Computed values

According to SevenNet-0 (machine-learned potential), La4N2O3 (P-6m2) has a mean atomic volume of 18 Å^3/atom.

According to DFT-LDA, CdHg2Zn3O6 (Cm) (-1.5% equibiaxial strain in (100)) has a calculated band-gap energy of 0.0 eV.